{"compound": "H interstitial near the amorphous Al2O3/monolayer WSe2 interface", "system": "0.4 Å into the monolayer WSe2 from interface 2, bonded to 1 O at charge +1, bonded to 1 Al at charge -1", "method": "HSE06+D3(BJ)", "remark": "one site in one model; this method missed its lab check", "isotropic HFCC (183W) of the atom with the largest spin population, charge state 0 [MHz]": 32.1}